Calculated properties

formula	space group	case	method	result
AlGaO3	R3m	-	PBEsol	lowest ω_opt(Γ) (< 0 if imaginary) 176.0 1/cm; average high-frequency dielectric constant 3.813; zero-frequency electronic refractive index (directional average) 1.953; signed birefringence (n_ε − n_ω) -0.096
HgGeBi2	I-42d	-	r2SCAN	formation energy 0.19 eV atom⁻¹
MgAg2SnS4	P-42m	-	OFR2	V/N 23.3 Å^3/atom
SnAlO3	P-31m	-	RPA@r2SCAN	formation energy -2.44 eV atom⁻¹
Pd8Ni3Pt	P1	+1.6% uniaxial strain along [100]	PBEsol	maximum first-shell Pt–neighbour separation r_max 2.984 Å; average strain perpendicular to the loading direction -0.626 %
Mg6S4SeTe	Cm	-	BEEF-vdW	theoretical minimum vertical band gap 2.014 eV
wurtzite AlN	P63mc	[1-100], [11-20] shear strain component = +4.5%	PBEsol	strain energy 8.043 meV per atom; shear stress τ 5.471 GPa
ordered ZrS1.5Se0.5	Fmm2	P = 4 GPa	rVV10	unit-cell parameter a 6.173 Å; lattice parameter b 9.175 Å; c lattice constant 7.959 Å; D_calc 5.270 g/cm^3; nearest-neighbor distance averaged over all atoms 2.545 Å; min. Se–1NN distance 2.391 Å